First-principles data

formula  symmetry  theory  bulk modulus [GPa]
Y<sub>3</sub>Ag<sub>2</sub>  #127  MACE-MPA-0 (machine-learned potential)  49
L12 Ag3Au  Pm-3m  GGA-PBEsol  133
InGa<sub>3</sub>AsPSb<sub>2</sub>  #8  GGA-PBEsol  58
ordered Mg<sub>0.25</sub>Cd<sub>0.75</sub>Cu<sub>2</sub>  #115  MACE-MPA-0 (machine-learned potential)  89
Li2GaAlO4  C2221  GGA-PBEsol  92
PdNiAgIn2  P3m1  SevenNet-0 (machine-learned potential)  93
Li<sub>2</sub>TaNbO<sub>6</sub>  #38  MACE-MPA-0 (machine-learned potential)  64
Si<sub>4</sub>Ge<sub>3</sub>C  #215  GGA-PBEsol  100
TaMo<sub>3</sub>N<sub>4</sub>  #164  PET-OMAD-S (machine-learned potential)  339
Hf<sub>4</sub>Zr<sub>4</sub>SiCN<sub>6</sub>  #10  MACE-MPA-0 (machine-learned potential)  225
Ca12N4As3P  Pm  PET-MAD-S 1.6 (machine-learned potential)  63
chalcopyrite CdSiAs2  I-42d  LDA  71